compound  case  functional  remark  result
the reaction CH3C(O)NCH* → CH3C(O)NC* + H* on Ru(0001)  -  rev-vdW-DF2  not checked against measurements  ΔE of reaction with adsorbates at infinite separation -0.27 eV
an isolated pair of neutral Co and W atoms  lowest electronic state found, relative to the separate atoms  scalar-relativistic r2SCAN  not checked against measurements; r2SCAN's free Co atom has a configuration that isn't the lowest in CCSD(T); lacks spin-orbit coupling, which matters here  E_int at R = 1.6 Å 2.121 eV; E_int at R = 1.8 Å -0.930 eV; E_int at R = 2 Å -1.595 eV